DFT results

CsNdNb2O7 (space group Pmc21), (100) surface by DFT (PBEsol) → specific surface energy 0.22 J/m^2
Th2RbP3 (space group P-3m1, no. 164), (01-12) slab by r2SCAN+rVV10 → specific surface energy 0.79 J/m^2
Ca23GeSb8B8O24 (space group P3, no. 143), (01-11) slab by r2SCAN meta-GGA → specific surface energy 0.92 J/m^2
Zn3Be12Cu8Zr2Sc4 (space group C2/m, no. 12), (101) slab by r2SCAN meta-GGA → specific surface energy 2.02 J/m^2
Au7Cu11Si2 (space group Cm, no. 8), (001) slab by r2SCAN meta-GGA → specific surface energy 1.16 J/m^2
NbOI3 (space group C2, no. 5), (30-2) slab by r2SCAN+rVV10 → specific surface energy 0.14 J/m^2
Cs2SrI4 (space group Pbam), (111) surface by r2SCAN meta-GGA → specific surface energy 0.15 J/m^2
OsRu2W (space group Cmcm, no. 63), (221) slab by r2SCAN meta-GGA → specific surface energy 3.18 J/m^2